Simulation summary

Calculations on Sr2Cu2MgO2Se2 (I4/mmm) with MACE-MPA-0 (machine-learned potential) (remark: without LO-TO splitting) yield a top zone-centre optical mode of 549 cm^-1.

Calculations on Sn5S3SeTe (R3m) with SevenNet-l3i5 (machine-learned potential) (remark: without LO-TO splitting) yield a top zone-centre optical mode of 224 cm^-1.

Calculations on Pb3HgSSe3 (Pm) with PET-OMAD-S (machine-learned potential) (remark: without LO-TO splitting) yield a top zone-centre optical mode of 226 cm^-1.

With PET-OMat-S (machine-learned potential), we obtain for SrPdNiGa5 (Imm2) (remark: without LO-TO splitting) a top zone-centre optical mode of 295 cm^-1.

Calculations on Mg2Rh2Ga3 (C2/m) with SevenNet-l3i5 (machine-learned potential) (remark: doubtful: it relaxed to a cell whose proportions differ from the given one's by over 8%; without LO-TO splitting) yield a top zone-centre optical mode of 226 cm^-1.

Calculations on Y2SSe2 (C2/m) with PET-MAD-S 1.6 (machine-learned potential) (remark: without LO-TO splitting) yield a top zone-centre optical mode of 265 cm^-1.

With HSE12s, we obtain for MnPtCoAl (F-43m) (remark: without LO-TO splitting) a top zone-centre optical mode of 268 cm^-1.

Calculations on SnGe2STe2 (P-3m1) with PET-MAD-S 1.6 (machine-learned potential) (remark: without LO-TO splitting) yield a top zone-centre optical mode of 185 cm^-1.

With r2SCAN+D3(BJ), we obtain for C4H3N3 (Pc) (under an applied pressure of 1.5 GPa) (remark: without LO-TO splitting) a top zone-centre optical mode of 3279 cm^-1.

Calculations on Hg3PdGa2Al3 (P-62m) with DFT-r2SCAN (remark: without LO-TO splitting) yield a top zone-centre optical mode of 247 cm^-1.

With PET-OMat-S (machine-learned potential), we obtain for Hg3Mg4S3Te4 (R3m) (remark: without LO-TO splitting) a top zone-centre optical mode of 348 cm^-1.

With SevenNet-l3i5 (machine-learned potential), we obtain for MgB2S4 (I4/m) (remark: without LO-TO splitting) a top zone-centre optical mode of 700 cm^-1.